Calculations on the transition state of the gas-phase protolysis WO2ClI + HI → WO2I2 + HCl (singlet path) with ωB97X-D3(BJ) yield a W-Cl distance (breaking bond) of 2.49 Å, a W-Cl Mayer bond order (breaking bond) of 0.64, a H-I distance (breaking bond) of 1.77 Å, a H-I Mayer bond order (breaking bond) of 0.64, a W-I distance (forming bond) of 2.83 Å and a W-I Mayer bond order (forming bond) of 0.56.
With r2SCAN ΔSCF on r2SCAN+rVV10 geometries, we obtain for a Ta atom (bonded to 5 F, and to 3 O of the surface) of intact adsorbed TaF5 on bare alpha-Al2O3 (0001) (coverage 0.73 per nm²) (remark: not checked against measurements; less sure for a transition metal in a compound) an initial-state part of the Ta 4f7/2 shift (relative to Ta bonded to 5 F in gaseous TaF5) of -0.51 eV.
With DFT (r2SCAN), we obtain for a Sr atom occupying a Zr lattice site neighboring a Ti atom occupying a Zr lattice site (Sr_{Zr}–Ti_{Zr}) in monoclinic ZrO2 (#14) (charge -2, atom: Ti with 6 O at 1.78 to 2.19 Å, part of the defect) a Bader charge of Ti (ground state) of 2.29 e.
Calculations on boron trapped by the iridium vacancy in IrO2 (#136) with DFT (r2SCAN) (remark: not checked against measurements) yield a log10 of the vacancies per host atom needed to trap half of the B (100 °C) of -65.3, a log10 of the vacancies per host atom needed to trap half of the B (400 °C) of -36.5 and a log10 of the vacancies per host atom needed to trap half of the B (800 °C) of -23.2.
With r2SCAN on r2SCAN+rVV10 geometries, we obtain for one He atom in amorphous WO3 (at one cell's lowest site, centred 3.51 Å from the nearest atom of the undisturbed glass, closest contact He to O 3.50 Å) (remark: not checked against measurements; a learned potential made the glass; its cells are open ones, with large voids) a solution energy (from the free gas, negative if bound) of -0.01 eV.
With hybrid DFT (HSE06), we obtain for Si on Ga's site next to Te on P's site in zinc-blende GaP (F-43m) (in its lowest form at each charge) (remark: not checked against measurements) a lowest principal value of the elastic dipole (positive if it expands the crystal) (charge 0) of 5.3 eV, a middle principal value of the elastic dipole (positive if it expands the crystal) (charge 0) of 5.3 eV and a highest principal value of the elastic dipole (positive if it expands the crystal) (charge 0) of 9.2 eV.
With RPBE on rescaled rev-vdW-DF2 geometries, we obtain for outward migration of atomic oxygen at the silicon-terminated (011) surface of IrSi (axes b < a < c, the most weakly bound atom of an adsorbed layer of 5.1 O atoms/nm² (4 per cell), with the others left on the surface, from its most stable site 2.15 to 4.3 Å deep to that up to 2.15 Å deep) (remark: not checked against measurements; the layer reconstructs the surface, and other reconstructions may be lower; a whole plane shifted sideways, so it may depend on the slab's size; metastable, as a structure with another adatom moved lies lower; the saddle leads to a state with a displaced host atom; the saddle leads to a state with another adatom moved; not the effective barrier, as the route passes a lower minimum that would trap the atom) an energy of the saddle point relative to the starting site (without zero-point energy) of 0.69 eV.
Calculations on an O atom (bonded to 1 In, 1 Ga and 2 Zn at 1.98 to 2.16 Å) in amorphous In-Ga-Zn oxide (In:Ga:Zn = 5:1:3) (defect-free, quenched sample 5) with DFT (r2SCAN) (remark: such values missed their lab check; a learned potential made the glass) yield a quadrupole coupling C_Q of ¹⁷O of 2.26 MHz and a field-gradient asymmetry η of 0.80.
Calculations on a Ga-on-Zn antisite defect neighboring a W atom occupying an In lattice site (Ga_{Zn}–W_{In}) in ZnGaInO4 (#10) (with its cations ordered, on the In site with 6 O neighbours at a mean 2.19 Å, net spin 1 μB at charge +3 and 2 μB at charge +2) with DD-r2SCAN (remark: the pair isn't bound at some charges; the carrier changes its orbital on the way; such barriers missed their lab check, and real ones can be far lower) yield a Marcus capture barrier (electron capture at charge +3) of 0.01 eV and a Marcus capture barrier (hole capture at charge +2) of 0.74 eV.
With LAK on r2SCAN geometries, we obtain for an O atom (bonded to 4 In; to 3 In without the defect; 3.58 Å from the defect) at interstitial H (charge +1; as a hydroxyl; nearest metals Zn at 2.5 Å, In at 2.7 Å, Zn at 2.7 Å, In at 2.8 Å and Ga at 3.1 Å) in In-Ga-Zn oxide (amorphous, 2:3:1 metal atomic ratio) (remark: such values missed their lab check; a learned potential made the glass; includes a lasting rearrangement of the glass) a quadrupole coupling C_Q of ¹⁷O of 3.20 MHz.
Calculations on a Se atom occupying an O lattice site (Se_{O}) in monoclinic HfO2 (#14) (charge -1, spin 1/2, on the O site with 3 Hf at a mean 2.08 Å, about C1 symmetry, nucleus: O with 4 Hf at 2.13 to 2.27 Å, 2.13 Å from the atom with the most spin) with r2SCAN on HSE06 geometries yield a quadrupole coupling eQVzz/h of ¹⁷O of -0.34 MHz and a net spin on the atom (in its Voronoi cell) of 0.072 electrons.
Calculations on an In atom (bonded to 5 O; 2.46 Å from the defect) at an O vacancy with one H 4.6 Å away (charge -1; as H on metal; the missing O was bonded to 3 In and 1 Zn; the metals nearest to the vacant site are In at 1.7 Å, In at 2.3 Å, In at 2.5 Å, In at 2.5 Å and Zn at 3.5 Å) in In-Zn-O in the amorphous phase (In:Zn at. ratio 1:1) with DFT (r2SCAN) (remark: such values missed their lab check, which had only other elements; a learned potential made the glass; it may ionize in a larger cell; metals trap two of the electrons, and in HSE06 such forms are almost never as stable as charge +1; the sign means little, as η is near 1) yield a quadrupole coupling C_Q of ¹¹⁵In of 156 MHz and a field-gradient asymmetry η of 0.91.
Calculations on the reaction Ir(MeCp)(cod)* + O* → Ir(cyclo[CCH2CH2CHCHCH2CH2CH])(MeCp)* + OH* on Ir(111) precovered with 7.4 O per nm² (1.61 nm² cell, cod: 1,5-cyclooctadiene) with harmonic transition-state theory on RPBE//rev-vdW-DF2 (remark: includes a transfer of charge that depends on the cell, and is probably overstated; may be too fast, as any rise to the separated fragments isn't counted) yield a log10 of the forward rate constant in s⁻¹ (200 °C, per site at unit coverages) of 2.2, a log10 of the forward rate constant in s⁻¹ (300 °C, per site at unit coverages) of 4.1 and a log10 of the forward rate constant in s⁻¹ (400 °C, per site at unit coverages) of 5.6.
Calculations on an As_2O≡Ga• centre near the interface of Al2O3 on Ga-terminated GaAs(001) (0.8 Å into the GaAs from interface 1, the upper cation-terminated (001) face of GaAs against Al2O3, total charge 0, reaction: among the atoms of Ga-H + H′2, a step that breaks Al-H and H-H and forms Ga-H and H-H) with HISS (remark: one path at one site in one model; the start was held apart, and is no minimum; not checked against measurements) yield an energy of the initial state relative to the neutral passivated site alone and H2 in the gas of 1.67 eV.
With DFT (LDA), we obtain for B1-phase Zn0.67Mg0.33O with In occupying 12.5% of the cation sites and 6.25% of the cation sites vacant for charge compensation (stress-free, one quasi-random Zn23Mg16In6O48 cell) (remark: not checked against measurements) a lattice constant a of 4.253 Å.
Calculations on the reaction In* + 3 F* + 2 Hdmae(g) → In vacancy + InF(dmae)2(g) + 2 HF(g) (dmae = 2-dimethylaminoethoxide) at a top In atom (originally bonded to 6 F) on (01-12) InF3 (1.17 nm² cell) with rev-vdW-DF2//r2SCAN+rVV10 (remark: r2SCAN+rVV10 missed its lab check on which materials etch) yield an overall reaction energy per atom removed of 3.12 eV.